Calculated properties

isolated slab with 6 metal-atom layers built from bulk P42/nmc ZrO2 in the (101) orientation, 2 adsorbed H2O per face per 45 Å² surface unit cell, indices based on a 3.6 × 3.6 × 5.2 Å unit cell / LDA on r²SCAN+rVV10 geometries (remark: not checked against measurements; sensitive to the arrangement of H) / magnitude of the difference between its faces' vacuum levels 0.00 eV
sixfold-coordinated site on GaF3(01-12), reaction Ga* + 3 F* + HCOOH(g) → Ga vacancy + GaF2(HCOO)(g) + HF(g) at a top Ga atom (originally bonded to 6 F), surface area of 2.01 nm² per cell / r²SCAN+rVV10 (remark: this method missed its lab check on which materials etch) / overall reaction energy per atom removed 4.20 eV
elementary step CHC* → C2* + H* over Al/Rh-terminated RhAl(110) with 15.8 Al adatoms per nm², in-plane cell area 1.01 nm² / harmonic transition-state theory on rev-vdW-DF2 (remark: this method missed its lab check on clean surfaces' barriers; the surface itself rearranges; an adsorbed state may be short-lived) / log10 of the forward rate constant in s⁻¹ (200 °C) -1.8 / log10 of the forward rate constant in s⁻¹ (300 °C) 0.9 / log10 of the forward rate constant in s⁻¹ (400 °C) 2.8
cassiterite (tin dioxide), Zn_Sn-Ta_Sn complex, charge +1, spin 1, about C1 symmetry, nucleus: Sn with 6 O at 2.02 to 2.19 Å, 4.93 Å from the atom with the most spin / HSE06 (remark: the isotropic part lacks core polarization) / isotropic ¹¹⁹Sn hyperfine coupling a 69.6 MHz / axial ¹¹⁹Sn hyperfine coupling b (A∥ = a + 2b) 3.07 MHz
NbAl3 in I4/mmm, Mn migration by the vacancy mechanism, on Al's site, paired with a vacancy of Al / r2SCAN (remark: not checked against measurements; activation energies built on it missed their lab check) / migration barrier (within the (001) plane) 1.19 eV / upper bound on the migration barrier (in all three dimensions) 1.49 eV / top of the highest hop in which the guest moves (above the lowest guest-vacancy pair) 1.19 eV
ZnInGaO4 in R3m, As on Ga's site, ordered model, neutral / HSE06 (partly with r²SCAN force constants) + T-matrix (remark: not checked against measurements; the real, disordered material conducts heat much less well) / lowest resonant phonon-scattering frequency (sharp or broad, from the scattering phase shifts) 2.0 THz
the reaction SiH3CH3* → CH3* + SiH3* on Si-terminated MnP-type RhSi(011) (axes b < a < c) precovered with 8.8 CH3 per nm², 1.58 nm² cell / harmonic transition-state theory on rev-vdW-DF2 (remark: this method missed its lab check on clean surfaces' barriers; the layer has a lower arrangement that the search missed; counts from the reactant's rearranged layer; the top may be too high, as its layer is in a higher form than the reactant's; the search may have missed a lower arrangement of the layer; only an estimate, as no saddle converged) / log10 of the reaction probability per collision from the gas (300 °C, if the layer doesn't block it) -31.1
Ti in place of Si at the WSi2(110) (tetragonal) / TiN(111) (N-terminated) coincidence interface, solute substitution for Si at a distance of 1.4 Å from the interface plane, one solute per 0.71 nm², 4:9 surface-cell coincidence, 0.2° rotation, strain on TiN 1.2% and 0.4% / r2SCAN (remark: not checked against measurements; an idealized interface, with no sites tried inside the TiN) / segregation energy from a substitutional site in bulk WSi2 (negative if bound) -2.39 eV